First-principles data

NH adsorbed on amorphous SiO2 with 4.1 OH per nm², coverage 0.69 per nm², intact by HSE06-D3//r2SCAN+rVV10 (remark: the same calculation in r2SCAN+rVV10 missed its lab check; one small patch, and a learned potential made the glass; the surface is metastable, as it has a lower form; at best metastable, as a reacted form is lower in r2SCAN+rVV10) -> energy of adsorption, negative when adsorption is favorable -0.35 eV
Hf(NEtMe)4 adsorbed on β-Si3N4(0001) with 6.0 OH and 6.0 NH per nm², coverage 0.67 per nm², intact by ωB97M-V//r2SCAN+rVV10 (remark: not checked against measurements; the surface is metastable, as it has a lower form; at best metastable, as a reacted form is lower in r2SCAN+rVV10) -> energy of adsorption, negative when adsorption is favorable -1.06 eV
H2S adsorbed on Si(100)-(2×1), with one Br on each dimer atom, coverage 0.85 per nm², intact by RPA@PBEsol//r2SCAN+rVV10 (remark: not checked against measurements) -> energy of adsorption, negative when adsorption is favorable -0.14 eV
C2H2 on Zn/Ir(111) at an Zn precoverage of 15.5 atoms/nm², 1.03 nm² cell by r2SCAN+rVV10//rev-vdW-DF2 (remark: the same calculation in rev-vdW-DF2 missed its lab check on clean surfaces) -> E_ad (negative = bound) -1.09 eV, change in adsorbate binding energy from the clean surface (positive = weakened, negative = strengthened) 2.29 eV
SiMe3(NHSiMe3) adsorbed on bare α-Al2O3(0001), coverage 0.73 per nm², intact by ωB97M-V//r2SCAN+rVV10 (remark: not checked against measurements) -> energy of adsorption, negative when adsorption is favorable -2.01 eV
EtSH adsorbed on hydroxylated monoclinic HfO2(001), with 7.6 bridging OH per nm², coverage 0.95 per nm², intact by RPA@PBEsol//r2SCAN+rVV10 (remark: not checked against measurements) -> energy of adsorption, negative when adsorption is favorable -0.72 eV
CH3 adsorbed on ethylbenzene-precovered Mo(110) (1.7 PhEt/nm²), 1.75 nm² cell, PhEt: ethylbenzene by rev-vdW-DF2 (remark: this method missed its lab check on clean surfaces; the search may have missed a lower arrangement of the layer) -> E_ad (negative = bound) -2.61 eV
N2H4 on Ru(0001) in the presence of preadsorbed acac (1.9 ligands/nm²), 1.59 nm² cell, acac: acetylacetonate by optB88-vdW//rev-vdW-DF2 (remark: the same calculation in rev-vdW-DF2 missed its lab check on clean surfaces) -> E_ad (negative = bound) -2.31 eV